First-principles data

Ni3 Pt1 Zn2 (space group C2/m) | PET-OMat-S (machine-learned potential) | shear modulus (Hill average): 57.79 GPa | Young's modulus (Hill average): 155.6 GPa | highest zone-centre vibration of the computed cell: 246.5 cm⁻¹ | energy of mixing from NiZn and NiPt in the P4/mmm structure: -26.12 meV/atom | Poisson's ratio (Hill average): 0.346 | longitudinal speed of sound in a polycrystal: 4.702 km/s
Ga5P4Sb (space group Imm2), (100) surface, 8.0 Å film | PBEsol | ionization energy: 5.20 eV
2H-zinc(II) sulfide, (11-20) face, thickness t = 3.8 Å | HSE06@PBE | electron affinity: 2.84 eV; vs measured: ZnS (phase not stated): electron affinity 3.9 eV (300 K)
In2Sn (space group C2/m), (010) surface, 5.0 Å film | PBEsol (remark: doubtful: the k-mesh, or the interpolation on it, may be too coarse) | density of states within about 0.2 eV of the Fermi level: 0.591 states/eV per atom
Ga1 In2 Se3, 2D form | PBE+D3 (remark: doubtful) | ionization energy: 5.61 eV
Al3 Co1 Cu1 Ru1 (space group Amm2), (010) face, thickness t = 6.2 Å | PBEsol (remark: doubtful: it includes the strain energy of another functional's geometry) | surface energy: 2.02 J/m2
ordered NiSi0.5Ge0.5 (space group Pmc21), (010) face, thickness t = 17.2 Å | PBE | mean distance to the nearest neighbour: 2.310 Å | distance between the film's outermost nuclei: 15.74 Å | shortest distance between two atoms: 2.232 Å
BiSbTe3 (space group R3m), sheet, 1 layer | r²SCAN+rVV10 (remark: doubtful) | ionization energy: 5.31 eV
Ga6 La2 Mn1 (space group Fm-3m) | PBEsol | density of states within about 0.2 eV of the Fermi level: 0.337 states/eV per atom | spin polarisation near the Fermi level: 5.36 % | shear modulus (Hill average): 47.79 GPa | Young's modulus (Hill average): 120.4 GPa | elastic constant C11: 179.4 GPa | elastic constant C12: 35.39 GPa
Al2 Cu1 (space group C2/m), (100) face, thickness t = 4.0 Å | EAM (force field) | surface energy: 1.41 J/m2
CoRu (space group P4/mmm), (110) surface, 7.2 Å film | PBE | computed band gap: 0.00 eV
C3 Cd2 Mg1 N6 (space group C2/m) | PBEsol | computed smallest direct gap: 2.566 eV